{"formula": "TiCoBi", "sg": "F4̄3m", "xc": "r2SCAN", "strongest infrared line [cm-1]": 239, "strongest infrared line's intensity [km/mol]": 2067, "total infrared intensity [km/mol]": 2101, "highest polar longitudinal frequency [cm-1]": 299}
{"formula": "Hf₃N₄ (hafnium(IV) nitride)", "sg": "C2/m", "xc": "r2SCAN", "strongest infrared line [cm-1]": 257, "strongest infrared line's intensity [km/mol]": 5868, "total infrared intensity [km/mol]": 15389, "highest polar longitudinal frequency [cm-1]": 762}
{"formula": "Ca₆N₂Se₃", "sg": "R3̄c", "xc": "r2SCAN", "strongest infrared line [cm-1]": 339, "strongest infrared line's intensity [km/mol]": 2447, "total infrared intensity [km/mol]": 7712, "highest polar longitudinal frequency [cm-1]": 555}
{"formula": "Na₃InCl₆", "sg": "P3̄1c", "xc": "r2SCAN+rVV10 and r2SCAN", "strongest infrared line [cm-1]": 257, "strongest infrared line's intensity [km/mol]": 248, "total infrared intensity [km/mol]": 1308, "highest polar longitudinal frequency [cm-1]": 294}
{"formula": "BaMg2O3", "sg": "Immm", "xc": "r2SCAN", "strongest infrared line [cm-1]": 447, "strongest infrared line's intensity [km/mol]": 877, "total infrared intensity [km/mol]": 3659, "highest polar longitudinal frequency [cm-1]": 629}
{"formula": "CrAsTe", "sg": "P2₁3", "xc": "r2SCAN and PBEsol+U", "strongest infrared line [cm-1]": 220, "strongest infrared line's intensity [km/mol]": 16.3, "total infrared intensity [km/mol]": 59.5, "highest polar longitudinal frequency [cm-1]": 254}
{"formula": "Mg2ZnP2", "sg": "P3m1", "xc": "r2SCAN", "strongest infrared line [cm-1]": 235, "strongest infrared line's intensity [km/mol]": 753, "total infrared intensity [km/mol]": 3314, "highest polar longitudinal frequency [cm-1]": 408}
{"formula": "GaRhS₃", "sg": "Pnma", "xc": "r2SCAN", "strongest infrared line [cm-1]": 346, "strongest infrared line's intensity [km/mol]": 221, "total infrared intensity [km/mol]": 722, "highest polar longitudinal frequency [cm-1]": 417}
{"formula": "KBe₂(BO₃)F₂ (KBBF)", "sg": "R32", "xc": "r2SCAN", "strongest infrared line [cm-1]": 1312, "strongest infrared line's intensity [km/mol]": 2027, "total infrared intensity [km/mol]": 5530, "highest polar longitudinal frequency [cm-1]": 1412}
{"formula": "W2Se3S", "sg": "P-6m2", "xc": "r2SCAN+rVV10 and r2SCAN", "strongest infrared line [cm-1]": 250, "strongest infrared line's intensity [km/mol]": 30.9, "total infrared intensity [km/mol]": 52.1, "highest polar longitudinal frequency [cm-1]": 423}
{"formula": "Mn₂FeSbO₆", "sg": "P2₁/c", "xc": "r2SCAN+U and HSE06", "strongest infrared line [cm-1]": 391, "strongest infrared line's intensity [km/mol]": 1095, "total infrared intensity [km/mol]": 8644, "highest polar longitudinal frequency [cm-1]": 734}
{"formula": "Na6PbO5", "sg": "I4mm", "xc": "r2SCAN", "strongest infrared line [cm-1]": 491, "strongest infrared line's intensity [km/mol]": 1209, "total infrared intensity [km/mol]": 4204, "highest polar longitudinal frequency [cm-1]": 566}
{"formula": "In₄SiS₄", "sg": "Cc", "xc": "r2SCAN+rVV10 and r2SCAN", "strongest infrared line [cm-1]": 98, "strongest infrared line's intensity [km/mol]": 536, "total infrared intensity [km/mol]": 4523, "highest polar longitudinal frequency [cm-1]": 523}
{"formula": "Mn(BH₄)₂ (manganese borohydride)", "sg": "P4̄n2", "xc": "r2SCAN and HSE06", "strongest infrared line [cm-1]": 2373, "strongest infrared line's intensity [km/mol]": 951, "total infrared intensity [km/mol]": 3549, "highest polar longitudinal frequency [cm-1]": 2421}
{"formula": "Ba₂NdSbO₆", "sg": "R3̄", "xc": "r2SCAN", "strongest infrared line [cm-1]": 598, "strongest infrared line's intensity [km/mol]": 2139, "total infrared intensity [km/mol]": 8479, "highest polar longitudinal frequency [cm-1]": 697}
{"formula": "CuCrF₅", "sg": "C2/c", "xc": "r2SCAN+U and HSE06", "strongest infrared line [cm-1]": 590, "strongest infrared line's intensity [km/mol]": 862, "total infrared intensity [km/mol]": 2405, "highest polar longitudinal frequency [cm-1]": 754}
{"formula": "FeVMoO₇", "sg": "P1̄", "xc": "r2SCAN+U and HSE06", "strongest infrared line [cm-1]": 690, "strongest infrared line's intensity [km/mol]": 2532, "total infrared intensity [km/mol]": 13030, "highest polar longitudinal frequency [cm-1]": 1043}
{"formula": "Mg₃Ga₂Se₆", "sg": "R3", "xc": "r2SCAN+rVV10 and r2SCAN", "strongest infrared line [cm-1]": 229, "strongest infrared line's intensity [km/mol]": 633, "total infrared intensity [km/mol]": 2751, "highest polar longitudinal frequency [cm-1]": 356}
{"formula": "petedunnite (CaZnSi2O6)", "sg": "C2/c", "xc": "r2SCAN", "strongest infrared line [cm-1]": 864, "strongest infrared line's intensity [km/mol]": 1070, "total infrared intensity [km/mol]": 7059, "highest polar longitudinal frequency [cm-1]": 1124}
{"formula": "CdZn₃Se₄", "sg": "P4̄m2", "xc": "r2SCAN+rVV10 and r2SCAN", "strongest infrared line [cm-1]": 205, "strongest infrared line's intensity [km/mol]": 559, "total infrared intensity [km/mol]": 1347, "highest polar longitudinal frequency [cm-1]": 243}
{"formula": "BaLu₂O₄", "sg": "Fd3̄m", "xc": "r2SCAN", "strongest infrared line [cm-1]": 259, "strongest infrared line's intensity [km/mol]": 3319, "total infrared intensity [km/mol]": 5194, "highest polar longitudinal frequency [cm-1]": 541}
{"formula": "Mg₂Se₃O₈", "sg": "C2/c", "xc": "r2SCAN", "strongest infrared line [cm-1]": 28, "strongest infrared line's intensity [km/mol]": 1056, "total infrared intensity [km/mol]": 7970, "highest polar longitudinal frequency [cm-1]": 878}
{"formula": "BaMgSbF", "sg": "P4/nmm", "xc": "r2SCAN+rVV10 and r2SCAN", "strongest infrared line [cm-1]": 201, "strongest infrared line's intensity [km/mol]": 569, "total infrared intensity [km/mol]": 1217, "highest polar longitudinal frequency [cm-1]": 309}
{"formula": "HfTiS₆", "sg": "Pm", "xc": "r2SCAN+rVV10 and r2SCAN", "strongest infrared line [cm-1]": 263, "strongest infrared line's intensity [km/mol]": 1048, "total infrared intensity [km/mol]": 2125, "highest polar longitudinal frequency [cm-1]": 575}